Computed values

According to PBE+D3, AlIn5P6 in Cm ([001] axis strained by -3%, remaining dimensions unchanged) has a CBM effective mass of 0.09 m_0.
According to PBE+D3(BJ), Cd2ZnCl6 in P-3m1 (+3% uniaxial strain along [11-20]) has a CBM effective mass of 0.37 m_0.
According to r2SCAN+rVV10, Al2In6P7As in P3m1 has a CBM effective mass of 0.11 m_0.
According to GFN1-xTB (tight binding), ordered W0.25Mo0.75S2 in P-6m2 (uniaxial strain ∥ [11-20]: +0.75%) has a CBM effective mass of 0.87 m_0.
At the DFT-PBE level, Hf2SrBaO6 in Pmm2 shows a CBM effective mass of 0.49 m_0.
At the WC level, Cs2PbSe3 in C2/m (at 1.5 GPa) (remark: doubtful: the gap is so narrow that the bands may be inverted) shows a CBM effective mass of 0.55 m_0.
At the DFT-PBEsol level, ZrSi2O6 in C2 shows a CBM effective mass of 0.60 m_0.
According to DFT (LDA), Mo2S3Se in P-3m1 has a CBM effective mass of 0.63 m_0.
At the DFT-PBEsol level, CsRbO in F-43m (-1% biaxial strain in the (001) plane) shows a CBM effective mass of 0.33 m_0.
According to BLYP+D3, Mg2Zn2S3Se in P3m1 (+0.8% biaxial strain in the (10-10) plane) has a CBM effective mass of 0.20 m_0.
At the DFT-PBEsol level, MgPbSSe in P3m1 shows a CBM effective mass of 0.72 m_0.
According to DFT-PBEsol, Na2GeO3 in Cmc21 has a CBM effective mass of 0.42 m_0.
According to GLLB-SC, Zn2CdMgS4 in P3m1 ([0001] axis strained by -3%, remaining dimensions unchanged) has a CBM effective mass of 0.22 m_0.
At the DFT-PBE level, ordered Ge0.5Si0.5O2 in Cc (-2.4% biaxial (001) strain at constant perpendicular cell length) shows a CBM effective mass of 0.55 m_0.
According to vdW-DF-cx, BaSrTi2O6 in Pmm2 has a CBM effective mass of 0.57 m_0.
At the PBE+U level, titanium dioxide in P42/nmc (using the ZrO2 cell parameters) shows a CBM effective mass of 0.82 m_0. Measurements on unstrained TiO2 (anatase, I41/amd) find an electron mass of 1 m_e (single crystal).